{"formula": "FeVSi2", "sg": "P21", "xc": "DFT (PBEsol)", "average distance from the Fe site to its 13 nearest neighbors [Å]": 2.604}